{"formula": "beta-PbF₂", "experiment": "band gap = 5.0 eV (cubic)", "xc": "HSE06", "computed least direct gap [eV]": 5.86}
{"formula": "Suzuki phase Li₆MgBr₈", "xc": "r²SCAN", "formation energy [eV per atom]": -1.74}
{"formula": "TiV₅", "sg": "C2/m, no. 12", "xc": "r²SCAN", "volume [Å³ per atom]": 14.4}
{"formula": "CdZn₂O₃", "sg": "Cmc2₁, no. 36", "xc": "a learned potential, harmonic, on a structure that the potential relaxed and DFT didn't", "lowest optical phonon at Γ (negative if imaginary) by a learned potential [cm⁻¹]": 81, "highest phonon at Γ without the LO shift by a learned potential [cm⁻¹]": 556, "lowest phonon among the waves that double the cell (negative if imaginary) by a learned potential [cm⁻¹]": 54, "most imaginary phonon (negative, or 0 if there is none) by a learned potential [cm⁻¹]": 0, "top of the phonon spectrum by a learned potential [cm⁻¹]": 591, "mean phonon frequency by a learned potential [cm⁻¹]": 310}
{"formula": "VNiRh₂", "sg": "R3̄m, no. 166", "xc": "r²SCAN", "density [g/cm³]": 10.26, "energy above competing phases [meV/atom]": 20, "cohesive energy [eV/atom]": 5.39, "states at Fermi level [per eV per atom]": 0.64}
{"formula": "Ni3Rh4", "sg": "I4/mmm", "xc": "r²SCAN", "bulk modulus [GPa]": 220}
{"formula": "BaS₃", "sg": "P4̄2₁m, no. 113", "xc": "AFQMC on cohesion (with the RPA's size correction)", "cohesive energy by AFQMC [eV per atom]": 4.05, "share of the cohesive energy that comes from correlation [%]": 43}
{"formula": "HfZr₂Ni", "sg": "Cmcm, no. 63", "xc": "r²SCAN", "formation energy [eV per atom]": -0.23}